First-principles data

monoclinic LiBiCl4 (P2/c, #13) was studied in r2SCAN+rVV10, where its lowest optical vibration at Γ equals 46 cm⁻¹, its highest vibration at Γ, with the longitudinal shift equals 316 cm⁻¹ and its mean frequency of the polar vibrations equals 112 cm⁻¹.
Within r2SCAN+rVV10, defect chalcopyrite CdGa2Te4 (I-4) is found to have a lowest optical vibration at Γ of 52 cm⁻¹ and a highest vibration at Γ, with the longitudinal shift of 225 cm⁻¹.
Within r2SCAN+D4, orthorhombic AlOCl (aluminum oxychloride) (Pca21, #29) is found to have a lowest optical vibration at Γ of 41 cm⁻¹, a highest vibration at Γ, with the longitudinal shift of 848 cm⁻¹ and a least principal static permittivity of 3.64.
tetragonal LiBO2 (lithium metaborate) (I-42m, #121) was studied in r2SCAN+rVV10, where its lowest optical vibration at Γ equals 76 cm⁻¹ and its highest vibration at Γ, with the longitudinal shift equals 1551 cm⁻¹.
cubic CaSnF6 (Fm-3m, #225) was studied in r2SCAN+rVV10, where its lowest optical vibration at Γ equals -38 cm⁻¹ and its highest vibration at Γ, with the longitudinal shift equals 651 cm⁻¹.
tetragonal NaAlPo2 (I4/mcm, #140) was studied in r2SCAN+rVV10, where its lowest optical vibration at Γ equals 49 cm⁻¹ and its highest vibration at Γ, with the longitudinal shift equals 309 cm⁻¹.
Within r²SCAN, monoclinic KNa2B3O6 (Cc, #9) is found to have a lowest optical vibration at Γ of 72 cm⁻¹.
Within r2SCAN+rVV10, PbAl2Te4 (I422) is found to have a lowest optical vibration at Γ of -36 cm⁻¹ and a highest vibration at Γ, with the longitudinal shift of 348 cm⁻¹.